Simulation summary

We ran rev-vdW-DF2 on an ordered monolayer of the phosphonic acid C10H6F17O3P (R-PO(OH)2 → RPO3H* + ½ H2, R = 1H,1H,2H,2H-perfluorodecyl) on pristine Cu(111) (molecular coverage 3.04 nm⁻², 1 per periodic cell) (remark: this kind of calculation missed its lab check) and found that its SAM thickness (uncoated surface's top atom to molecules' top atom, H atoms excluded) is 14.5 Å.

When an ordered monolayer of the thiol C12H23F3S (R-SH → RS* + H*, R = 12,12,12-trifluorododecyl, H* on a surface anion) on bare monoclinic HfO2(001) substrate (molecular coverage 3.79 nm⁻², 1 per periodic cell) is calculated with rev-vdW-DF2 (remark: this kind of calculation missed its lab check), the SAM thickness (uncoated surface's top atom to molecules' top atom, H atoms excluded) is 12.3 Å.

We ran rev-vdW-DF2 on an ordered monolayer of the alcohol C18H38O (R-OH → RO* + ½ H2, R = octadecyl) on pristine W(110) (molecular coverage 3.54 nm⁻², 1 per periodic cell) (remark: this kind of calculation missed its lab check) and found that its SAM thickness (uncoated surface's top atom to molecules' top atom, H atoms excluded) is 15.9 Å.

We ran rev-vdW-DF2 on an ordered monolayer of the carboxylic acid C7H6O2 (R-COOH → RCOO* + H*, R = phenyl, H* on a surface anion) on pristine (101) face of TiO2 in the anatase structure (molecular coverage 3.45 nm⁻², 2 per periodic cell) (remark: this kind of calculation missed its lab check) and found that its SAM thickness (uncoated surface's top atom to molecules' top atom, H atoms excluded) is 5.3 Å.

We ran rev-vdW-DF2 on an ordered monolayer of the carboxylic acid C13H10O2 (R-COOH → RCOO* + ½ H2, R = biphenyl-4-yl) on bare TiN(100) (3.74 molecules per nm², 1 per cell) (remark: this kind of calculation missed its lab check) and found that its SAM thickness (uncoated surface's top atom to molecules' top atom, H atoms excluded) is 10.5 Å.

We ran rev-vdW-DF2 on an ordered monolayer of the alcohol C18H38O (R-OH → RO* + H*, R = octadecyl, H* on a surface anion) on unmodified Cu2O (111) surface (molecular coverage 4.84 nm⁻², 3 per periodic cell) (remark: this kind of calculation missed its lab check; a non-stoichiometric surface may be more stable; not every molecule is bonded to the surface; protons moved, so the layer isn't quite the equation's product; includes a rearrangement of the surface) and found that its SAM thickness (uncoated surface's top atom to molecules' top atom, H atoms excluded) is 20.6 Å.

When an ordered monolayer of the carboxylic acid C5H10O2 (R-COOH → RCOO* + ½ H2, R = butyl) on pristine Ru(0001) (molecular coverage 3.97 nm⁻², 1 per periodic cell) is calculated with rev-vdW-DF2 (remark: this kind of calculation missed its lab check), the SAM thickness (uncoated surface's top atom to molecules' top atom, H atoms excluded) is 6.3 Å.

We ran rev-vdW-DF2 on an ordered monolayer of the alkene C12H7F17 (Si-H* + R-CH=CH2 → Si-CH2CH2R*, R = 1H,1H,2H,2H-perfluorodecyl) on H-passivated Si(111) surface with one H per top-layer Si (molecular coverage 2.61 nm⁻², 1 per periodic cell) (remark: this kind of calculation missed its lab check) and found that its SAM thickness (uncoated surface's top atom to molecules' top atom, H atoms excluded) is 12.4 Å.

We ran rev-vdW-DF2 on an ordered monolayer of C6H6O (R-OH → RO* + H*, R = phenyl, H* on a surface anion) on bare α-Al2O3(0001) (5.11 molecules per nm², 2 per cell) (remark: this kind of calculation missed its lab check) and found that its SAM thickness (uncoated surface's top atom to molecules' top atom, H atoms excluded) is 6.2 Å.

When an ordered monolayer of the carboxylic acid C9H18O2 (R-COOH → RCOO* + H*, R = octyl, H* on a surface anion) on bare monoclinic WO3(001) substrate (molecular coverage 3.69 nm⁻², 2 per periodic cell) is calculated with rev-vdW-DF2 (remark: this kind of calculation missed its lab check; protons moved, so the layer isn't quite the equation's product), the SAM thickness (uncoated surface's top atom to molecules' top atom, H atoms excluded) is 7.7 Å.

When an ordered monolayer of the thiol C11H22S (R-SH → RS* + ½ H2, R = undec-10-enyl) on bare Mo(110) (4.77 molecules per nm², 1 per cell) is calculated with rev-vdW-DF2 (remark: this kind of calculation missed its lab check), the SAM thickness (uncoated surface's top atom to molecules' top atom, H atoms excluded) is 13.8 Å.

We ran rev-vdW-DF2 on an ordered monolayer of the alkyne C14H26 (R-C≡CH → RCC* + ½ H2, R = dodecyl) on bare Co(0001) (3.81 molecules per nm², 1 per cell) (remark: this kind of calculation missed its lab check) and found that its SAM thickness (uncoated surface's top atom to molecules' top atom, H atoms excluded) is 11.7 Å.

When an ordered monolayer of the carboxylic acid C13H26O2 (R-COOH → RCOO* + H*, R = dodecyl, H* on a surface anion) on bare monoclinic ZrO2(-111) substrate (molecular coverage 4.51 nm⁻², 2 per periodic cell) is calculated with rev-vdW-DF2 (remark: this kind of calculation missed its lab check), the SAM thickness (uncoated surface's top atom to molecules' top atom, H atoms excluded) is 13.2 Å.

When an ordered monolayer of the thiol C10H5F17S (R-SH → RS* + ½ H2, R = 1H,1H,2H,2H-perfluorodecyl) on pristine Au(111) (molecular coverage 2.75 nm⁻², 1 per periodic cell) is calculated with rev-vdW-DF2 (remark: this kind of calculation missed its lab check; without the metal adatoms that real thiolates bind; without the herringbone reconstruction), the SAM thickness (uncoated surface's top atom to molecules' top atom, H atoms excluded) is 11.1 Å.

When an ordered monolayer of the thiol C18H38S (R-SH → RS* + ½ H2, R = octadecyl) on pristine Ag(111) (molecular coverage 3.97 nm⁻², 2 per periodic cell) is calculated with rev-vdW-DF2 (remark: this kind of calculation missed its lab check; without the metal adatoms that real thiolates bind), the SAM thickness (uncoated surface's top atom to molecules' top atom, H atoms excluded) is 17.5 Å.